DFT results

We ran r2SCAN meta-GGA on an In atom (bonded to 6 O; 3.37 Å from the defect) at interstitial H (charge -1; as H on metal; nearest metals Ga at 1.6 Å, In at 2.1 Å, In at 2.7 Å, Zn at 3.3 Å and In at 3.4 Å) in InGaZnO₄ in the amorphous phase (remark: not checked against measurements; a learned potential made the glass; usually not the lowest form at this charge; without the cell's charged background, about 0.2 eV higher per unit of positive charge; with the core hole its sign may differ) and found that its initial-state ΔBE(In 1s) vs. the In mean in the defect-free film is -0.35 eV and its ΔEB(In 1s, initial state) with respect to the same site in the defect-free cell is 0.04 eV.